Compound	Space group	Case	Theory	Remark	Result
one palladium atom incorporated on the nickel sublattice of NiAl at 1.4 Å below the aluminum-terminated (100) face	-	-	BEEF-vdW on rescaled rev-vdW-DF2 geometries	the same calculation in rev-vdW-DF2 missed its lab check on pure metals	segregation energy (from the like site 4.3 Å deep, negative if this site is favored) -0.03 eV
single Sc antisite atom on the Si sublattice, 0.4 Å beneath the Sc-terminated (010) surface of ScSi	-	axis convention c < a < b	r²SCAN+rVV10 on rescaled rev-vdW-DF2 geometries	the same calculation in rev-vdW-DF2 missed its lab check on pure metals; run without spin, though it may be magnetic; reference state: run without spin, though it may be magnetic	segregation energy (from the like site 5.4 Å deep, negative if this site is favored) -0.57 eV
S in place of one Ti atom 4.2 Å below the Si-terminated C49-TiSi2(021) surface	-	axes a < c < b, S relaxes off the site	RPBE on rescaled rev-vdW-DF2 geometries	the same calculation in rev-vdW-DF2 missed its lab check on pure metals; the real surface would probably be partly covered by its own adatoms; reference state: metastable, as a structure with a displaced host atom lies lower	segregation energy (from the like site 4.5 Å deep, negative if this site is favored) 0.41 eV
Hf	P63/mmc	Ni on Hf's site at the I2 stacking fault on (0001)	r2SCAN	not checked against measurements; the reference site may not be converged; a lower structure may be missing	segregation energy (on the site nearest the fault plane, negative if bound) -0.106 eV; segregation energy (on the lowest site near the fault, negative if bound) -0.192 eV
Re	P6$_{3}$/mmc	Mg substituting for Re at the I2 intrinsic stacking fault on (0001)	RPBE on r²SCAN geometries	not checked against measurements	segregation energy (on the site nearest the fault plane, negative if bound) -0.199 eV
TiN(100) with one N at 2.1 Å depth replaced by Co	-	-	r²SCAN+rVV10 on rescaled rev-vdW-DF2 geometries	the same calculation in rev-vdW-DF2 missed its lab check on pure metals; a lower state may have been missed; a lower magnetic state may have been missed; reference state: a lower magnetic state may have been missed	segregation energy (from the like site 4.3 Å deep, negative if this site is favored) -0.14 eV
substitutional Nb at the Co site 3.0 Å below the Co/Si-terminated CoSi(100) surface	-	-	r²SCAN+rVV10 on rescaled rev-vdW-DF2 geometries	the same calculation in rev-vdW-DF2 missed its lab check on pure metals; the slab may have a lower magnetic state	segregation energy (from the like site 4.3 Å deep, negative if this site is favored) -0.75 eV